{"compound": "oxygen vacancy (V_O) close to the interface between amorphous SiO2 and amorphous InGaZnO4", "system": "a-InGaZnO4 side of interface 1, d = 2.2 Å", "method": "DFT-r2SCAN", "remark": "one site in one model; a metastable level in HSE06; the glass itself may hold the carrier; the same calculation in HSE06 missed its lab check", "trap energy ET − EV for the +1/0 transition, with respect to the a-InGaZnO4 valence band [eV]": 0.99}
{"compound": "an O vacancy with added S near the interface of amorphous Al2O3 on amorphous InGaZnO4", "system": "0.7 Å into the amorphous InGaZnO4 from interface 2", "method": "TASK", "remark": "one site in one model; a metastable level in HSE06; the glass itself may hold the carrier; includes a wider rearrangement of the stack; an unsure charge correction; the same calculation in HSE06 missed its lab check", "trap energy ET − EV for the +4/+3 transition, with respect to the a-InGaZnO4 valence band [eV]": 2.29}